Simulation summary

HfTiInAl in P4mm was studied in r²SCAN, where its near-Fermi-level density of states (DOS, window half-width ≈ 0.4 eV) equals 0.703 states/eV per atom.

Within PBEsol, Ni$_2$ZrTi in Pm (superlattice, 1/1 stacking) is found to have a near-Fermi-level density of states (DOS, window half-width ≈ 0.4 eV) of 0.905 states/eV per atom.

AlB2 in P6/mmm was studied in OFR2, where its near-Fermi-level density of states (DOS, window half-width ≈ 0.4 eV) equals 0.126 states/eV per atom.

V$_6$PdPt in Pm$\bar{3}$ (superlattice, 1/1 stacking) was studied in rev-vdW-DF2, where its near-Fermi-level density of states (DOS, window half-width ≈ 0.4 eV) equals 1.299 states/eV per atom.

CaLaTeSe in P4/mmm (3 + 3 superlattice) was studied in MVS, where its near-Fermi-level density of states (DOS, window half-width ≈ 0.4 eV) equals 0.384 states/eV per atom.

Al$_2$PSb in R$\bar{3}$m was studied in r²SCAN, where its near-Fermi-level density of states (DOS, window half-width ≈ 0.4 eV) equals 0.332 states/eV per atom.

Ti$_2$Ta$_2$NbWCo$_2$ in P$\bar{4}$m2 (superlattice, 1/1 stacking) was studied in MVS, where its near-Fermi-level density of states (DOS, window half-width ≈ 0.4 eV) equals 0.816 states/eV per atom.

Within optB88-vdW, MnCrB$_2$ in I$\bar{4}$m2 (superlattice, 1/1 stacking) is found to have a near-Fermi-level density of states (DOS, window half-width ≈ 0.4 eV) of 0.672 states/eV per atom, an electron spin polarization in an energy window around E$_F$ of 14.13 % and a maximum site-projected spin moment of 1.544 Bohr magnetons.

Ti$_2$GaO in P6$_3$/mmc was studied in r²SCAN, where its near-Fermi-level density of states (DOS, window half-width ≈ 0.4 eV) equals 0.611 states/eV per atom.

Pd$_3$In in Pm$\bar{3}$m was studied in r2SCAN+rVV10, where its near-Fermi-level density of states (DOS, window half-width ≈ 0.4 eV) equals 0.727 states/eV per atom.

V$_2$MnAl in P4$_2$/mmc was studied in LDA, where its near-Fermi-level density of states (DOS, window half-width ≈ 0.4 eV) equals 0.853 states/eV per atom.

hexagonal WC in P-6m2 was studied in SCAN, where its near-Fermi-level density of states (DOS, window half-width ≈ 0.4 eV) equals 0.148 states/eV per atom.

Within LDA, ZrNbC in P$\bar{3}$m1 (superlattice, 2/2 stacking) is found to have a near-Fermi-level density of states (DOS, window half-width ≈ 0.4 eV) of 0.788 states/eV per atom.

Within HISS, TaNb3Co4 in I4mm is found to have a near-Fermi-level density of states (DOS, window half-width ≈ 0.4 eV) of 0.462 states/eV per atom.

Within WC, NiPtAuZn in P4/mmm (superlattice, 1/1 stacking) is found to have a near-Fermi-level density of states (DOS, window half-width ≈ 0.4 eV) of 0.944 states/eV per atom, an electron spin polarization in an energy window around E$_F$ of -11.41 % and a maximum site-projected spin moment of 0.175 Bohr magnetons.

LiRuNiGa in F$\bar{4}$3m was studied in vdW-DF2, where its near-Fermi-level density of states (DOS, window half-width ≈ 0.4 eV) equals 0.900 states/eV per atom.

Ti$_3$Pt in Pm$\bar{3}$n was studied in r²SCAN, where its near-Fermi-level density of states (DOS, window half-width ≈ 0.4 eV) equals 1.163 states/eV per atom.

Fe$_6$ScAlN in P4/mmm (superlattice, 2/2 stacking) was studied in HLE17, where its near-Fermi-level density of states (DOS, window half-width ≈ 0.4 eV) equals 0.775 states/eV per atom, its electron spin polarization in an energy window around E$_F$ equals -65.02 % and its maximum site-projected spin moment equals 2.539 Bohr magnetons.

Within r²SCAN, vanadium disilicide in I4/mmm is found to have a near-Fermi-level density of states (DOS, window half-width ≈ 0.4 eV) of 0.396 states/eV per atom.

Within PBEsol, YScAu$_2$Cd$_2$ in P4mm (superlattice, 2/2 stacking) is found to have a near-Fermi-level density of states (DOS, window half-width ≈ 0.4 eV) of 0.495 states/eV per atom.

Within r2SCAN+rVV10, δ′-dititanium nitride is found to have a near-Fermi-level density of states (DOS, window half-width ≈ 0.4 eV) of 0.459 states/eV per atom.

Nb$_3$Zn in Pm$\bar{3}$n was studied in revTPSS, where its near-Fermi-level density of states (DOS, window half-width ≈ 0.4 eV) equals 1.282 states/eV per atom.

Ti6O in P-31m was studied in GAM, where its near-Fermi-level density of states (DOS, window half-width ≈ 0.4 eV) equals 0.877 states/eV per atom.

Within OFR2, B19 WIr in Pmma is found to have a near-Fermi-level density of states (DOS, window half-width ≈ 0.4 eV) of 0.646 states/eV per atom.